Computed values

According to PBEsol, Au/Au(100), single adatom at a close-packed step (remark: the same calculation in r2SCAN+rVV10 missed its lab check on metal adatoms) has a step-foot adsorption energy, E_ads = E(slab+atom) − E(slab) − E(atom) of -3.524 eV.
According to PBEsol, a single Au adatom at a close-packed step of Pt(100) (remark: the same calculation in r2SCAN+rVV10 missed its lab check on metal adatoms) has a step-foot adsorption energy, E_ads = E(slab+atom) − E(slab) − E(atom) of -3.916 eV.
According to RPBE, Mo/V(110), single adatom at a close-packed step (remark: the same calculation in r2SCAN+rVV10 missed its lab check on metal adatoms; the adatom is metastable, as it's lower once it enters or rearranges the surface; the program warned about an electronic state) has a step-foot adsorption energy, E_ads = E(slab+atom) − E(slab) − E(atom) of -5.420 eV.
At the r²SCAN+rVV10 level, In/Ag(100), single adatom at a close-packed step (remark: this method missed its lab check on metal adatoms) shows a step-foot adsorption energy, E_ads = E(slab+atom) − E(slab) − E(atom) of -3.045 eV.
At the PBEsol level, a lone Fe adatom on stepped Ru(0001) at the B step (triangular microfacet) (remark: the same calculation in r2SCAN+rVV10 missed its lab check on metal adatoms) shows a step-foot adsorption energy, E_ads = E(slab+atom) − E(slab) − E(atom) of -5.417 eV.
According to r²SCAN+rVV10, one Mn adatom at the A step of Hf(0001), the step with a square microfacet (remark: this method missed its lab check on metal adatoms; the program warned about an electronic state; functionals disagree on its spin; the slab's magnetism may be an artefact) has a step-foot adsorption energy, E_ads = E(slab+atom) − E(slab) − E(atom) of -3.724 eV.
At the r²SCAN+rVV10 level, a single Al adatom at an Co-substituted B-type step of Al(111), with every second edge atom replaced by Co (remark: this method missed its lab check on metal adatoms; the adatom is metastable, as it's lower once it enters or rearranges the surface; the adatom is partly embedded, or the surface buckles under it; the slab's magnetism may be an artefact; the clean slab's structure differs between functionals; the added element's arrangement is assumed) shows a step-foot adsorption energy, E_ads = E(slab+atom) − E(slab) − E(atom) of -3.890 eV.
According to RPBE, one Au adatom at the A step of Zn(0001), the step with a square microfacet (remark: the same calculation in r2SCAN+rVV10 missed its lab check on metal adatoms) has a step-foot adsorption energy, E_ads = E(slab+atom) − E(slab) − E(atom) of -2.784 eV.
At the PBEsol level, a lone Bi adatom on stepped Cu(111) at the B step (triangular microfacet) (remark: the same calculation in r2SCAN+rVV10 missed its lab check on metal adatoms) shows a step-foot adsorption energy, E_ads = E(slab+atom) − E(slab) − E(atom) of -4.051 eV.
At the r²SCAN+rVV10 level, a lone Au adatom on stepped Rh(111) at the B step (triangular microfacet) (remark: this method missed its lab check on metal adatoms; the slab's magnetism may be an artefact) shows a step-foot adsorption energy, E_ads = E(slab+atom) − E(slab) − E(atom) of -4.116 eV.
At the RPBE level, a single Al adatom at a close-packed step of Ta(110) (remark: the same calculation in r2SCAN+rVV10 missed its lab check on metal adatoms) shows a step-foot adsorption energy, E_ads = E(slab+atom) − E(slab) − E(atom) of -4.016 eV.
According to RPBE, one Co adatom at the A step of Ir(111), the step with a square microfacet (remark: the same calculation in r2SCAN+rVV10 missed its lab check on metal adatoms) has a step-foot adsorption energy, E_ads = E(slab+atom) − E(slab) − E(atom) of -4.504 eV.
At the PBEsol level, one Ru adatom at the A step of Re(0001), the step with a square microfacet (remark: the same calculation in r2SCAN+rVV10 missed its lab check on metal adatoms) shows a step-foot adsorption energy, E_ads = E(slab+atom) − E(slab) − E(atom) of -8.057 eV.
At the r²SCAN+rVV10 level, one Mg adatom at the A step of Pd(111), the step with a square microfacet (remark: this method missed its lab check on metal adatoms; the slab's magnetism may be an artefact) shows a step-foot adsorption energy, E_ads = E(slab+atom) − E(slab) − E(atom) of -3.799 eV.
According to r²SCAN+rVV10, a single Sn adatom at an A step (with a square microfacet) of Os(0001) (remark: this method missed its lab check on metal adatoms) has a step-foot adsorption energy, E_ads = E(slab+atom) − E(slab) − E(atom) of -5.961 eV.
According to r²SCAN+rVV10, a single Cr adatom at an A step (with a square microfacet) of Co(0001) (remark: this method missed its lab check on metal adatoms; functionals disagree on its spin) has a step-foot adsorption energy, E_ads = E(slab+atom) − E(slab) − E(atom) of -3.337 eV.
At the r²SCAN+rVV10 level, a single Bi adatom at a B step (with a triangular microfacet) of Ti(0001) (remark: this method missed its lab check on metal adatoms) shows a step-foot adsorption energy, E_ads = E(slab+atom) − E(slab) − E(atom) of -4.616 eV.
At the PBEsol level, a lone Mo adatom on stepped Zr(0001) at the B step (triangular microfacet) (remark: the same calculation in r2SCAN+rVV10 missed its lab check on metal adatoms; the adatom is metastable, as it's lower once it enters or rearranges the surface) shows a step-foot adsorption energy, E_ads = E(slab+atom) − E(slab) − E(atom) of -6.257 eV.